cesium rhenium oxide Cs3ReO5 [#63] | r2SCAN | mean electron mass 2.30 m_e
Cs2Pb2SeTe2 [#12] | r2SCAN+rVV10 | mean electron mass 0.69 m_e
Cs2Pb(OH)6 [R-3] | r2SCAN | mean electron mass 0.58 m_e
C3H5N7O2 [#9] | r2SCAN+rVV10 | mean electron mass 7.00 m_e
copper beryllium gallium selenide CuBeGaSe3 [#8] | r2SCAN | mean electron mass 0.18 m_e
MgZrPt2Sb2 [I-42d] | r2SCAN | mean electron mass 0.17 m_e
K2Sc2PuS6 [C2/m] | r2SCAN+rVV10 | mean electron mass 7.80 m_e
rubidium sodium chromium oxide RbNa2CrO4 [#121] | r2SCAN+U | mean electron mass 5.10 m_e
potassium tetrachlorostannate(II) (K2SnCl4) [#65] | r2SCAN+rVV10 | mean electron mass 0.96 m_e
cesium lead palladium chloride Cs2PbPdCl6 [#225] | r2SCAN+rVV10 | mean electron mass 2.30 m_e
Li2Ba2Pb7(P4O13)2(P2O7)2 [P-1] | r2SCAN | mean electron mass 2.90 m_e
thallium copper plutonium selenide TlCuPu2Se4 [#63] | r2SCAN+rVV10 | mean electron mass 7.90 m_e